Simulation summary

Task: estimate the AM05 result for the aluminum scandium nitride AlSc2N3 [Immm, #71].
Answer: calculated bandgap 0.43 eV

Task: estimate the MS2 result for an atomically thin sheet of CdI2-type HfSe2 (4-layer-thick film).
Answer: calculated bandgap 0.52 eV
In the lab, bulk HfSe2 (P-3m1) shows a band gap of 1.1 eV.

Q: What does HSE06 give for an atomically thin sheet of SiGe3H?
A: The calculated bandgap is 1.06 eV.

Q: What does GGA-PBE give for a (11-20)-oriented surface of In2PSb [P3m1, #156] (d_slab = 4.4 Å)?
A: The calculated bandgap is 1.65 eV.